{"formula": "WReSSe3", "sg": "Pmn21", "xc": "DFT-LDA", "remark": "doubtful: it includes the strain energy of another functional's geometry", "formation energy per atom [eV atom⁻¹]": -0.5}
{"formula": "Co2Ag3", "sg": "R-3m", "xc": "GGA-PBEsol", "remark": "without LO-TO splitting", "highest optical phonon frequency at Γ [cm-1]": 228}
{"formula": "Ti3NiN", "sg": "Cmcm", "xc": "HSE", "frequency of the lowest Γ-point optical mode (negative values denote imaginary frequencies) [cm-1]": 147.6}
{"formula": "WGe5C6", "sg": "C222", "xc": "r²SCAN", "longest Ge bond length in the first coordination shell [angstrom]": 2.014}
{"formula": "RuCoAl", "sg": "Cmcm", "case": "-1.6% biaxial strain in the (001) plane", "xc": "r²SCAN", "lattice parameter along the a axis [angstrom]": 4.149, "unit-cell edge length b [angstrom]": 8.559, "length of lattice vector c [angstrom]": 4.267, "mass density [g/cm^3]": 8.197, "average nearest-neighbour interatomic distance [angstrom]": 2.478, "distance from cobalt to the closest atom in its first coordination shell [angstrom]": 2.467}
{"formula": "ordered PbS0.25Se0.5Te0.25", "sg": "R3m", "xc": "PET-MAD-S 1.6 (machine-learned potential)", "arithmetic mean of the Voigt and Reuss shear moduli [GPa]": 22.98, "aggregate Young's modulus Y (VRH) [GPa]": 59.27, "single-crystal elastic constant C11 [GPa]": 76.04, "single-crystal elastic constant C12 [GPa]": 26.72, "single-crystal elastic constant C13 [GPa]": 37.95, "single-crystal elastic constant C33 [GPa]": 64.97}
{"formula": "NaPbTlBr6", "sg": "P312", "xc": "HSE", "frequency of the lowest Γ-point optical mode (negative values denote imaginary frequencies) [cm-1]": 14.31}
{"formula": "ZrVBr6", "sg": "P-31m", "case": "at 1.5 GPa", "xc": "rVV10", "total magnetic moment per atom [μB/atom]": 0.0}